tetragonal Co₂P₂Zr (100) surface in I4/mmm, 3.7 Å film / PBEsol+DMFT / maximum long-time d-shell magnetic moment in the paramagnetic phase: 0.192 Bohr magnetons / max. instantaneous d moment: 1.414 Bohr magnetons / quasiparticle mass enhancement 1/Z: 1.286
orthorhombic calcium titanium oxide (CaTiO₃) in Imma, N incorporated on the O sublattice (N_O) (4-fold site), 1 in 24 / DFT-r2SCAN / total spin magnetic moment of the cell: 1 Bohr magnetons / highest spin magnetic moment among all atomic sites: 0.646 Bohr magnetons
tetragonal Cu₄MnS₅ (100) surface in I-4, 4.0 Å film / DFT-PBEsol / D(E) averaged from about 0.2 eV below to about 0.2 eV above EF: 0.441 states/eV per atom / near-EF spin polarization: 23.94 % / highest spin magnetic moment among all atomic sites: 1.672 Bohr magnetons
Hf2WIrO8 in Cmmm, neutral O vacancy (next to 2 Hf and 1 Ir), 24-atom cell / TPSSh / calculated maximum bandgap in the neighbourhood of the Fermi energy: 1.048 eV / calculated energy separation between the highest filled and lowest empty states: 1.048 eV / total spin magnetic moment of the cell: 1.999 Bohr magnetons / highest spin magnetic moment among all atomic sites: 0.783 Bohr magnetons
hexagonal AuGaN₂Zr₄ in P-6m2 / DFT-r2SCAN / formation energy per atom: -1.24 eV/atom
hexagonal PtV₃Zr₂ (10-10) surface in P6₃/mmc, 8.8 Å film / r2SCAN+SOC / WF: 3.62 eV
inverse Heusler AlCoFe₂ (110) surface, 8.0 Å film / DFT-PBEsol / magnetization M: 1.38 Bohr magnetons per atom
triclinic AlInSe₂ (010) surface in P-1, 15.1 Å film / DFT (LDA) / ionization potential: 5.17 eV
tetragonal Co₈Sn (101) surface in I4/mmm, 9.7 Å film / MACE-MPA-0 (machine-learned potential) / surface formation energy: 2.08 J/m²
monoclinic Sc₃Se₂Te₂ (001) surface in C2/m, 13.6 Å film / DFT-PBEsol / WF: 4.46 eV
hexagonal CuIn₅Ni₆ in P-6m2, Zn incorporated on the In sublattice (Zn_In) (site 2 of 4), 1 in 15 / DFT-PBEsol / D(E) averaged from about 0.4 eV below to about 0.4 eV above EF: 0.587 states/eV per atom
Eu2O2S in P-3m1, (11-20) surface, 3.8 Å film / DFT-HSE06 (remark: doubtful) / CBM depth below vacuum: 3.34 eV
orthorhombic Ba₃H₁₀Rh₂Sr in Pmm2 / DFT-r2SCAN (remark: doubtful) / reciprocal of the direction-averaged inverse hole effective mass: 4.019 m0
tetragonal Ir₂LaTa₂ in I4/mmm, Ni incorporated on the Ir sublattice (Ni_Ir), 10% Ni / DFT-HSE06 / D(E) averaged from about 0.4 eV below to about 0.4 eV above EF: 0.514 states/eV per atom
RuN2 in Pnnm, W substituting for Ru, 1 in 8 / DFT-r2SCAN / D(E) averaged from about 0.4 eV below to about 0.4 eV above EF: 0.349 states/eV per atom
monoclinic Mo₅Nb₂W₅ in C2/m / SevenNet-0 (machine-learned potential) / B0: 271 GPa
trigonal NbSe₆Te₂W₃ in P3m1, neutral Nb-on-Te antisite defect (Nb_Te) (site 1 of 2), 36-atom cell, from the pure elements / DFT-r2SCAN (remark: doubtful: it includes the strain energy of another functional's geometry) / E_form: 2.54 eV
monoclinic PSe₃Sn in P2₁/c, Te incorporated on the Se sublattice (Te_Se) (site 2 of 3), 1 in 24 / DFT-r2SCAN / unit cell dimension a: 7.245 Å / lattice parameter b: 7.731 Å / c-axis length: 12.19 Å / ⟨dNN⟩ at the dopant site: 2.443 Å / ΔV/V (per-atom volumes): 0.896 %
SnGe4Si in I-4m2, (100) surface, 8.2 Å film, hydrogen-capped / DFT (LDA) (remark: doubtful: it includes the strain energy of another functional's geometry) / surface energy γ relative to the bulk crystal and gas-phase H₂: 0.254 J/m²
rhombohedral AuBi₆Pd (11-20) surface in R-3, 10.5 Å film / DFT-PBEsol / D(E) averaged from about 0.2 eV below to about 0.2 eV above EF: 0.480 states/eV per atom
tetragonal Pb₃SeSn₂Te₄ (001) surface in I4/mmm, 15.8 Å film / DFT-HSE06 / avg. NN distance rNN: 3.085 Å / extent of the slab's atomic coordinates along the surface normal: 12.49 Å / shortest interatomic distance: 3.045 Å
AlCo₃Pt₂, (110) surface slab, about 8 Å thick ({110} on the underlying tetragonal axes), with Mn for the outermost Al / DFT-r2SCAN / magnetization M: 1.36 Bohr magnetons per atom
rhombohedral C₈Ta₅Ti₃ in R3m, P incorporated on the C sublattice (P_C) (site 2 of 8), 12.5% P / DFT-r2SCAN / unit cell dimension a: 3.160 Å / c-axis length: 63.19 Å / ⟨dNN⟩ (dopant site, 6-fold coordination): 2.558 Å / ΔV/V (per-atom volumes): 5.647 %
trigonal Pd₂PtSe₃Te₃ (11-20) surface in P3m1, 3.9 Å film / DFT-r2SCAN / D(E) averaged from about 0.2 eV below to about 0.2 eV above EF: 0.430 states/eV per atom
orthorhombic Co₄Ge₄Nb₂Ti in Imm2 / DFT-r2SCAN / ρ: 8.412 g/cm³ / avg. NN distance rNN: 2.409 Å / unit cell dimension a: 3.722 Å / lattice parameter b: 6.487 Å / c-axis length: 12.42 Å / average bond length from Ti to its 6 closest atoms: 2.725 Å
CaSc2In3 in P4/mmm, (101) surface, 13.6 Å film / DFT-r2SCAN / D(E) averaged from about 0.2 eV below to about 0.2 eV above EF: 0.643 states/eV per atom
tetragonal Al₅Cu₄Ni in P4/mmm / DFT (LDA) / D(E) averaged from about 0.2 eV below to about 0.2 eV above EF: 0.223 states/eV per atom
Pb2Sn4S3Se3 in P-3m1, (10-10) surface, 7.2 Å film / DFT-r2SCAN / CBM depth below vacuum: 4.32 eV
hexagonal calcium monophosphide (CaP) in P-62m, Sn incorporated on the P sublattice (Sn_P) (site 1 of 2), 1 in 18 / optB86b-vdW (remark: doubtful) / total spin magnetic moment of the cell: 0.498 Bohr magnetons / highest spin magnetic moment among all atomic sites: 0.130 Bohr magnetons
tetragonal Nb₂Ta (001) surface in I4/mmm, 4.9 Å film / HISS+SOC (remark: doubtful: it includes the strain energy of another functional's geometry) / surface formation energy: 2.50 J/m²
ScZr2N3, (10-10) film, about 11 Å thick ({211} on the underlying cubic axes), with P for the outermost N / DFT-HSE06 / D(E) averaged from about 0.2 eV below to about 0.2 eV above EF: 0.324 states/eV per atom
hexagonal CaHPZn (11-20) surface in P6₃mc, 6.0 Å film / DFT-HSE06 / extent of the slab's atomic coordinates along the surface normal: 4.254 Å / shortest interatomic distance: 1.654 Å